[GGA-PBE] CoPt4Ni3 (P4mm): computed band gap = 0.00 eV
[BLYP] MgHg2ZnO4 (Pmmm), at a pressure of 8 GPa: computed band gap = 0.00 eV
[LAK] HfNiGe2 (Pmn21), +2.4% uniaxial strain along [001]: computed band gap = 0.00 eV
[GW (G0W0 from PBE)] SnO2 (P63mc), +4.5% biaxial strain in the (0001) plane, other dimensions held: computed band gap = 1.72 eV; vs measured: SnO2 (P42/mnm): band gap 3.7 eV (n-type)